amorphous InGaZnO4 of low density (5.24 g/cm³), In atom (bonded to 5 O; to 6 O without the defect; 2.31 Å from the defect) at an O vacancy (charge +2; the missing O was bonded to 2 In, 1 Ga and 1 Zn; nearest metals Zn at 1.9 Å, Ga at 2.0 Å, In at 2.3 Å, In at 3.1 Å and In at 3.6 Å)
functional: r2SCAN
remark: such values missed their lab check, which had only other elements; a learned potential made the glass; includes a lasting rearrangement of the glass
quadrupole coupling C_Q of ¹¹⁵In: 285 MHz
field-gradient asymmetry η: 0.82

wurtzite Al0.83Sc0.17N doped with 8.33% Y on the cation sites, fully relaxed Al36Sc8Y4N48 supercell, one special quasi-random structure
functional: PBEsol
longitudinal sound speed along c at open circuit: 8.74 km/s

bare Ru(0001), reaction HfCp2Cl2 → Hf(C5H5)2Cl* + Cl* (HfCp2Cl2 = dichlorobis(cyclopentadienyl)hafnium) at a full inhibitor layer of butanethiol (bound by BuSH → C4H9S* + ½ H2; 5.7 per nm²), less one molecule per cell,, 1.57 nm² cell, gas at 10 Pa
functional: transition-state theory on optB88-vdW//r2SCAN+rVV10
remark: not checked against measurements; its electronic state is in doubt; with estimated vibrations
log10 of the rate constant of the reaction from the adsorbed state in s⁻¹ (250 °C): -10.7

α-cristobalite SiO2(101) with 4.9 single silanols per nm², etch step (*O)3Si(NH2) + HF(g) + H2O(g) → (*O)2SiF(NH2) + *OH + H2O(g) (HF breaking the Si-O back bond, with H2O as the proton's relay), 1.63 nm² cell
functional: rev-vdW-DF2//r2SCAN+rVV10
remark: not checked against measurements; a better way to the gas may need less
desorption energy of the gaseous product: 0.48 eV

Ti(CH3)Cp2 adsorbed on Si-terminated C54-TiSi2(111)
functional: rev-vdW-DF2
remark: some starts fell apart, so it may be short-lived
shortest bond from adsorbate Ti to surface Si: 2.73 Å
longest Ti-C bond length within the adsorbate: 2.41 Å
longest C-C bond length within the adsorbate: 1.43 Å

single Mo adatom on one pseudomorphic layer of Co grown on Cu(111)
functional: transition-state theory on r2SCAN+rVV10 with PBEsol's prefactor
remark: not checked against measurements; the added element's arrangement is assumed
rate per path of hopping in the easiest direction (25 °C): 8.3e+06 s⁻¹
rate per path of hopping in the easiest direction (100 °C): 1.1e+08 s⁻¹
rate per path of hopping in the easiest direction (250 °C): 2.2e+09 s⁻¹
rate per path of hopping in the easiest direction (400 °C): 1.1e+10 s⁻¹

metal–ferroelectric–metal stack (P4mm PbTiO3 (001) film, NiAl (001) electrodes with Ni termination, short-circuited), 17 cation planes thick, ending in PbO, CsCl-type NiAl strained to fit the film, abrupt single-domain model, at the interface that the polarization points away from
functional: r2SCAN+rVV10
remark: not checked against measurements
areal density of contacts from the film's O to the electrode's Ni: 6.6 per nm²
shortest length of contacts from the film's O to the electrode's Ni: 1.83 Å
mean length of contacts from the film's O to the electrode's Ni: 1.83 Å
areal density of contacts from the film's Pb to the electrode's Ni: 6.6 per nm²
shortest length of contacts from the film's Pb to the electrode's Ni: 2.53 Å
mean length of contacts from the film's Pb to the electrode's Ni: 2.53 Å

monoclinic zirconium oxide in P21/c, F_i–H_i pair, charge -1, spin 1/2, about C1 symmetry, nucleus: Zr with 7 O at 2.05 to 2.28 Å, 5.74 Å from the atom with the most spin
functional: r2SCAN on HSE06 geometries
remark: hardly checked against measurements for such a metal; this charge is never the stable one; the orbital term is left out, and may be large; the isotropic part lacks core polarization; in a test radical the isotropic part was over 25% off the all-electron value
axial ⁹¹Zr hyperfine coupling b (A∥ = a + 2b): 0.35 MHz

p(2×2) asymmetric-dimer model of clean Si(100), one impact of a neutral 35 eV Ar atom, incident perpendicular to a 0 K slab, targeted 0.1 Å from the uppermost Si atom, undeflected path passing 0.10 Å from a top Si atom and 1.82 Å from one 1.4 Å below the top, depths positive below and negative above the uppermost host atom
functional: r2SCAN molecular dynamics
remark: one trajectory, not a mean
gain in potential energy (at 1 fs): 0.02 eV
gain in potential energy (at 6 fs): 0.19 eV
gain in potential energy (at 11 fs): 1.10 eV
gain in potential energy (at 16.2 fs): 3.73 eV
gain in potential energy (at 22 fs): 13.77 eV
gain in potential energy (at 42 fs): 7.85 eV

a-HfO2 with OH coverage of 6.7 nm⁻², Si atom (in Cl5Si2; bonded to 2 Cl and Si, and to O of the surface) of reacted Si2Cl6 (split into Cl5Si2 (on O) and Cl (with no bond to the surface)), at a coverage of 0.84/nm²
functional: r2SCAN ΔSCF on r2SCAN+rVV10 geometries
remark: its lab check passed, but had no case like this; one small patch, and a learned potential made the glass; other products may be lower
core-level Si 2p3/2 binding energy (from the vacuum level of the adsorbate-free surface, calibrated to one measured line): 106.88 eV

carbon at the Σ5 (210)[001] symmetric tilt grain boundary in bcc molybdenum, solute coverage of one atom per 0.89 nm²
functional: PBEsol
remark: only its sign in r2SCAN was checked against measurements
Rice-Wang change in the work of separation per solute atom (negative if embrittling) (solute left where the cleavage finds it): 0.19 eV

Rh-on-Rh(111) thermal ALD with Rh(C2H4)2(acac) dosed first, O2 second and NH3 third, doses: 10 Pa for 2 s then 100 Pa for 10 s then 100 Pa for 10 s, with 5 s purges, acac: acetylacetonate
functional: a mean-field microkinetic model on r2SCAN+rVV10//rev-vdW-DF2 (worse than guessing on published processes)
remark: this model missed its lab check; depends on steps whose barriers are unknown; the model has no sink for the precursor's carbon, so any that stays limits growth; the slab's lower magnetic state isn't used; self-limited growth, with solid C favoured
net Rh growth per cycle (100 °C): 0.17 atoms/nm²

clean W(110), reaction Hf(MeCp)2Me(OMe) → Hf(MeCp)2(OMe)* + Me* (Hf(MeCp)2Me(OMe) = methoxo(methyl)bis(methylcyclopentadienyl)hafnium) at a full inhibitor layer of (dimethylamino)trimethylsilane (bound by SiMe3(NMe2) → SiC5H14N* + ½ H2; 2.0 per nm²), 1.48 nm² supercell
functional: rev-vdW-DF2//r2SCAN+rVV10
remark: not checked against measurements; a product has no bond to the surface, and might desorb; the inhibitors move aside, over an unknown barrier
reaction energy (from the separated reactants to the adsorbed products): 0.05 eV

bare TiN(100), recoil ejection of N from the surface, kick 50° from the outward normal at a random open azimuth to the N atom, which has 5 N-Ti bonds to the surface and is outermost, 0.71 nm² cell at 0 K
functional: r2SCAN
remark: not checked against measurements
frozen-atom removal energy (to take neutral N far away with every atom frozen): 8.37 eV

CCCCC adsorbed on Si-terminated PtSi(011) (axes b < a < c)
functional: rev-vdW-DF2
remark: this method missed its lab check
formation energy (against CH4(g) and H2(g)): 10.26 eV

the gas-phase dissociative ionization e⁻ + PEt3 → PEt2⁺ + C2H5 + 2 e⁻
functional: PBE0-D3(BJ)//ωB97X-D3(BJ)
remark: not checked against measurements
thermochemical threshold energy at 0 K: 10.26 eV